r²SCAN run on CNTi₂ [I4₁/amd], P substituting for N (PN), 1 in 8 finished: substitution energy = 3.84 eV
PBE+D3(BJ) run on Hg2PI [R3m], sheet, 3 layers finished: calculated band gap = 0.00 eV